DFT results

Nb4C3N (P-6m2), W substituting for Nb (next to 6 C), 8.33% W by DFT (r2SCAN) → lattice constant a 6.035 Å, lattice constant c 2.861 Å, mean distance from the doped site to its 6 nearest neighbours 2.225 Å, change in volume per atom -0.905 %
ordered Ge1.5Si1.5N4 (P-6, no. 174), neutral Si antisite on the Ge site (Si_Ge), vs. pure elements, 28 atoms/cell by SevenNet-l3i5 (machine-learned potential) → defect formation energy -2.4 eV
GeMg6SiSn (Imm2, no. 44) by DFT (PBE) (remark: doubtful: the gap is so narrow that the bands may be crossed or inverted) → calculated band gap 0.1 eV
ZnV2O6 (C2), neutral Zn-on-V antisite, 36-atom cell by DFT (PBE) → largest spin moment on one atom 0.735 μB
face-centered cubic titanium, (110) surface plane, 11.5 Å thin film by MEAM (force field) → surface energy 2.6 J/m² [expt.: Ti (phase not stated): mean surface energy = 1.7 J/m² (high temperature, printed temperature unit doubtful)]
AlB2-type vanadium diboride, (11-20) surface plane, 4.5 Å thin film by DFT (PBE) → mean distance to the nearest neighbour 1.898 Å, distance between the film's outermost nuclei 3.018 Å, shortest distance between two atoms 1.709 Å
2H-SnS2 (P-3m1), sheet, 1 layer by PBE+D3(BJ) → cleavage energy 0.3 J/m²
MgO (magnesium oxide) (R-3m, no. 166), F substituting for O (F_O) (site 1 of 4), x_F = 4.17% by DFT (PBEsol) → lattice constant a 2.990 Å, lattice constant c 59.69 Å, mean distance from the doped site to its 6 nearest neighbours 2.225 Å, change in volume per atom 2.362 %
AgIn2Na3 (Fd-3m, no. 227) by DFT (r2SCAN) → energy of formation -0.2 eV per atom
ordered Ga0.4Al0.6P0.4As0.6 (R3m, no. 160), (11-20) surface plane, 7.9 Å thin film by DFT (PBE) → electron affinity 4.3 eV
HMoNTi (R3m, no. 160), (11-20) surface plane, 5.9 Å thin film by DFT (LDA) (remark: doubtful: it includes the strain energy of another functional's geometry) → surface energy 2.9 J/m²
GeSb2Te4 (GST124) (R-3m, no. 166) by WC (remark: doubtful) → density of states within about 0.2 eV of the Fermi level 0.312 states/eV per atom